Computed values

compound  symmetry  case  theory  remark  CBM depth below vacuum [eV]
PbSnSTe  Cm  (010) surface, 6.4 Å film  r²SCAN+rVV10  -  3.9
Gd2OS2  P21/c, no. 14  (110)-oriented surface, 10.6 Å film  HSE06  -  2.4
CsLiPbSe2  -  (001) film, about 10 Å thick (on the ordered crystal's own axes), with Tl for the outermost Cs  mTASK  -  2.4
SrHN  I4mm, no. 107  (110)-oriented surface, 13.2 Å film  HLE17  -  1.4
InAlS3  Cmc21, no. 36  2D form, 1 layer  rVV10  -  5.0
SnGeSe4  P-42c, no. 112  (101)-oriented surface, 10.1 Å film  PBEsol  -  4.6
Fr2NbSeBr5  I4mm  (100) surface, 3.8 Å film  HSE12  -  3.8
BiIn3Te6  -  2D form  HSE06  -  4.2
Cs2TeCl4Br2  I4/mmm, no. 139  (100)-oriented surface, 3.8 Å film  v2-sregTM  -  3.3
NiF3  R-3, no. 148  (11-20)-oriented surface, 7.2 Å film  HISS  -  8.4
CsC2N5  C2/c  (001) surface, 9.0 Å film  PBEsol  -  2.3
Ga5PAs3Sb  Imm2  (010) surface, 4.0 Å film  SCAN+rVV10  -  3.8
FrKCl2  R-3m  (11-20) surface, 4.7 Å film  HSE06  -  1.2
Y2ScN3  P-3m1, no. 164  (11-20)-oriented surface, 8.4 Å film  LDA  -  3.0
CsCdTlCl6  P312, no. 149  (11-20)-oriented surface, 13.6 Å film  r²SCAN+D3(BJ)-ATM  -  5.2
MgZnTe2  Pna21  (010) surface, 13.3 Å film  r2SCAN  -  3.0
BiSb2GaTe6  Cm  sheet, 1 layer  BEEF-vdW  -  4.5
BeHg3Te4  I-42m, no. 121  (100)-oriented surface, 6.3 Å film  r2SCAN  -  4.2
hexagonal La2O2S  -  (11-20)-oriented surface, 8.0 Å film  LDA  -  2.0
BaCdBiF  P4/nmm, no. 129  (100)-oriented surface, 4.6 Å film  GAM  -  3.0
B8 MgTe  -  (11-20)-oriented surface, 8.4 Å film  TASK  -  2.3
CdHg2S3  Imm2  (100) surface, 6.2 Å film  PBEsol  -  4.5
Pb5S2Se3  Immm, no. 71  (001)-oriented surface, 10.6 Å film  HSE06  -  4.1
MgHg2ZnTe4  R3m, no. 160  (11-20)-oriented surface, 6.8 Å film  HSE06  -  3.6
HgGaTeI  -  sheet  r2SCAN  doubtful  3.8
BeCu2Br4  I-42m, no. 121  (100)-oriented surface, 14.0 Å film  r²SCAN+SOC  -  3.3
InGaTe2  P-3m1, no. 164  2D form, 1 layer  HSE06+D3  doubtful  3.7
La2GaN3  C2/c, no. 15  (001)-oriented surface, 17.8 Å film  HSE06  -  1.9
Ag2SnS2Se  Cmc21, no. 36  (100)-oriented surface, 12.2 Å film  r2SCAN  -  4.4
Hg2Zn3SeTe4  R3m, no. 160  (11-20)-oriented surface, 8.7 Å film  HISS  -  3.8
In4NP3  P3m1  (11-20) surface, 4.0 Å film  HISS  -  3.2
CsRbTe3  Cmc21, no. 36  (110)-oriented surface, 20.5 Å film  r2SCAN  -  3.1